{"formula": "Pt-Au-In-Ga compound Pt4Au2InGa", "sg": "P4/mmm", "xc": "BEEF-vdW", "enthalpy of formation [eV/atom]": -0.3}
{"formula": "Y2Ba2Si2O", "sg": "I4/mmm", "xc": "MACE-MPA-0+D3(BJ) (machine-learned potential)", "enthalpy of formation [eV/atom]": -1.3}
{"formula": "La-Pt-Pd compound La3PtPd8", "sg": "R-3m", "xc": "TM", "enthalpy of formation [eV/atom]": -0.7}
{"formula": "rubidium osmium selenide (Rb3OsSe4)", "sg": "I4/mmm", "xc": "r²SCAN", "remark": "doubtful", "enthalpy of formation [eV/atom]": -0.6}
{"formula": "CuAgSc2S3Te", "sg": "Cm", "xc": "rMS-RPBEl", "remark": "doubtful: it includes the strain energy of another functional's geometry", "enthalpy of formation [eV/atom]": -1.0}
{"formula": "cesium lithium osmium oxide (CsLiOsO4)", "sg": "I-4", "xc": "PBEsol", "enthalpy of formation [eV/atom]": -1.4}
{"formula": "ZnK2GeSe4", "sg": "P4/nbm", "xc": "PBEsol", "enthalpy of formation [eV/atom]": -0.8}
{"formula": "magnesium lanthanum germanide (Mg3La4Ge)", "sg": "P4/mmm", "xc": "r²SCAN", "enthalpy of formation [eV/atom]": -0.3}
{"formula": "Mo2PtSe4Te2", "sg": "P-6m2", "xc": "PBEsol", "remark": "doubtful: it includes the strain energy of another functional's geometry", "enthalpy of formation [eV/atom]": -0.4}
{"formula": "Sc-Zn-Al-Sn compound ScZnAlSn", "sg": "Pmmm", "xc": "r²SCAN", "enthalpy of formation [eV/atom]": -0.4}
{"formula": "AgCuF6", "sg": "P312", "xc": "r²SCAN", "enthalpy of formation [eV/atom]": -1.3}
{"formula": "Cu3ClI2", "sg": "Imm2", "xc": "r²SCAN", "enthalpy of formation [eV/atom]": -0.4}
{"formula": "Cd4Be3S6Se", "sg": "R3m", "xc": "PBEsol", "enthalpy of formation [eV/atom]": -0.7}
{"formula": "cerium cobalt nickel arsenide (CeCoNiAs2)", "sg": "P4/nmm", "xc": "SOGGA", "enthalpy of formation [eV/atom]": -0.9}
{"formula": "Mg-La-Y-Ag compound Mg3LaY2Ag3", "sg": "Amm2", "xc": "HSE06", "remark": "doubtful: it includes the strain energy of another functional's geometry", "enthalpy of formation [eV/atom]": -0.3}
{"formula": "Fe-Rh-Pt compound Fe2Rh3Pt2", "sg": "C2/m", "xc": "r²SCAN+rVV10", "remark": "not the ground state; doubtful: it includes the strain energy of another functional's geometry", "enthalpy of formation [eV/atom]": -0.2}